DFT results

PbTiO2S (P4/mmm), on the lattice of PbHfO2S; DFT (PBEsol); calculated direct band gap: 0.606 eV